{"formula": "m-hafnia", "case": "strontium incorporated on the hafnium sublattice neighboring an interstitial copper atom, charge +2, spin 1/2, about C1 symmetry, nucleus: Hf with 7 O at 2.02 to 2.29 Å, 3.93 Å from the atom with the most spin", "xc": "r2SCAN on HSE06 geometries", "local spin population from Voronoi analysis [electrons]": 0.005}
{"formula": "4H-SiC", "sg": "P63mc", "case": "interstitial Pt, 4H polytype, charge +1, spin 1/2, about C1 symmetry, nucleus: Si with 3 C at 1.79 to 2.03 Å and 1 Pt at 2.14 Å, 2.95 Å from the atom with the most spin", "xc": "DD-PBE0 on HSE06 geometries", "local spin population from Voronoi analysis [electrons]": 0.011}